monoclinic Al1 Ga9 In2 N12 (Cm)
functional: rev-vdW-DF2
remark: doubtful: it includes the strain energy of another functional's geometry
ΔE_mix vs. Cm InGa₃N₄ and Cm AlGa₃N₄: -6.562 meV per atom

monoclinic Al2 Ga9 In1 N12 (Cm)
functional: rev-vdW-DF2
remark: doubtful: it includes the strain energy of another functional's geometry
ΔE_mix vs. Cm InGa₃N₄ and Cm AlGa₃N₄: -9.121 meV per atom